DFT results

Q: What does r2SCAN give for the (110) surface of Hg₂SnTh in P4/mmm, #123?
A: The work function Φ is 3.81 eV.

Task: estimate the r2SCAN result for the (110) surface of Nb₂O₆Sc in P4₂/mnm, #136.
Answer: work function Φ 4.44 eV

Q: What does r2SCAN give for the (110) surface of L21 AlCo₂Zr?
A: The work function Φ is 4.12 eV.

Q: What does r²SCAN+rVV10 give for the (101̄1) surface of AsAuCa in P6₃/mmc, #194?
A: The work function Φ is 3.05 eV.

Q: What does r2SCAN give for the (010) surface of Hf2TiN2 in C2/m?
A: The work function Φ is 3.39 eV.

Task: estimate the r2SCAN result for the (21-30) surface of Cu3Si in P63/mmc.
Answer: work function Φ 4.62 eV

Task: estimate the r2SCAN result for the (20-21) surface of MnOs3 in P63/mmc.
Answer: work function Φ 5.03 eV

Q: What does r2SCAN give for the (151) surface of B₂RuV₂ in Cmmm, #65?
A: The work function Φ is 4.04 eV.

Q: What does r2SCAN give for the (211) surface of GaPtTi₆ in Pm3̄, #200?
A: The work function Φ is 3.66 eV.

Task: estimate the r2SCAN result for the (112) surface of IrSiZr in Pnma, #62.
Answer: work function Φ 4.23 eV

Task: estimate the r2SCAN result for the (112) surface of Mn₃OsV₄ in Pmmm, #47.
Answer: work function Φ 4.59 eV

Q: What does r2SCAN give for the (111) surface of S₄Zr₃ in Cmmm, #65?
A: The work function Φ is 3.84 eV.

Task: estimate the r2SCAN result for the (101̄0) surface of D019 AlMg₃.
Answer: work function Φ 3.72 eV

Task: estimate the r2SCAN result for the (411) surface of Al₃TaZr₄ in I4/mcm, #140.
Answer: work function Φ 3.88 eV

Task: estimate the r2SCAN result for the (113) surface of FeMnPd₆ in P4/mmm, #123.
Answer: work function Φ 4.67 eV

Task: estimate the r2SCAN result for the (101̄0) surface of Cu₂Ta in P6/mmm, #191.
Answer: work function Φ 5.16 eV